Calculated properties

At the LDA level, Fe<sub>3</sub>PtNi<sub>2</sub> (P3m1, no. 156) shows a magnetic moment per atom of 1.48 μ_B/atom.
At the PBEsol+SOC level, Ni7Zn (Fm-3m) (remark: doubtful) shows a magnetic moment per atom of 0.38 μ_B/atom.
According to MS1, Nb<sub>2</sub>MnFeIr<sub>2</sub>Al<sub>2</sub> (P-4m2, no. 115) has a magnetic moment per atom of 0.12 μ_B/atom.
According to HLE17, Sr<sub>3</sub>Cr<sub>2</sub>N<sub>8</sub> (R-3m, no. 166) has a magnetic moment per atom of 0.46 μ_B/atom.
At the r²SCAN level, Cr<sub>4</sub>Cu<sub>2</sub>CN (Pmm2, no. 25) (+0.75% [001] uniaxial strain) (remark: doubtful) shows a magnetic moment per atom of 0.11 μ_B/atom.
According to vdW-DF-C09, CoNiCu<sub>5</sub> (Cm, no. 8) has a magnetic moment per atom of 0.19 μ_B/atom.
At the GGA-PBEsol level, SrPdFeAs<sub>2</sub> (F222, no. 22) (+1.6% [001] uniaxial strain) shows a magnetic moment per atom of 0.00 μ_B/atom.
At the GGA-PBEsol level, Sr<sub>2</sub>Co<sub>3</sub>Sb<sub>4</sub> (P-4m2, no. 115) (remark: doubtful) shows a magnetic moment per atom of 0.21 μ_B/atom.
According to GGA-PBE, Hf<sub>2</sub>Ni<sub>21</sub>C<sub>6</sub> (Fm-3m, no. 225) has a magnetic moment per atom of 0.00 μ_B/atom.
According to TM, HfFePb<sub>2</sub>O<sub>6</sub> (Fm-3m, no. 225) has a magnetic moment per atom of 0.20 μ_B/atom.
According to SCAN, TiNiCo<sub>2</sub> (P4/mmm, no. 123) (under an applied pressure of 7.5 GPa) (remark: doubtful) has a magnetic moment per atom of 0.46 μ_B/atom.
According to HSE, AgFe<sub>2</sub>SbTe<sub>4</sub> (C2, no. 5) has a magnetic moment per atom of 1.00 μ_B/atom.
At the GGA-PBEsol level, Ti<sub>2</sub>Mn<sub>2</sub>Co<sub>2</sub>GaAl (P-4m2, no. 115) shows a magnetic moment per atom of 0.24 μ_B/atom.
According to rMS-RPBEl, Rb2VCl2Br4 (I4/mmm) (spins parallel) has a magnetic moment per atom of 0.11 μ_B/atom.
At the PBEsol+U level, tetragonal copper nitroprusside (FeCuC<sub>5</sub>N<sub>6</sub>O) shows a magnetic moment per atom of 0.07 μ_B/atom.
According to r2SCAN+D3(BJ), Cs<sub>4</sub>IrS<sub>4</sub> (C2/m, no. 12) (remark: not the ground state) has a magnetic moment per atom of 0.33 μ_B/atom.